Q: What does r2SCAN+rVV10 give for H₂Se on Ru(0001) bearing a (2×2) quarter layer of O at hcp sites (non-dissociative adsorption, θ = 0.99 nm⁻²) (remark: at best metastable, as a reacted form is lower in r2SCAN+rVV10)?
A: The minimum Se-Ru distance between adsorbate Se and surface Ru is 2.52 Å and the largest Δd(Se-H) on adsorption is 0.018 Å.